Calculated properties

Within scalar-relativistic CCSD(T), an isolated pair of neutral Zn and La atoms (lowest electronic state found, head-on collision, by centre-of-mass energy) (remark: not checked against measurements; less sure, as one determinant describes the pair poorly) is found to have a r_min at 1 eV of 2.336 Å and a r_min at 3 eV of 2.081 Å.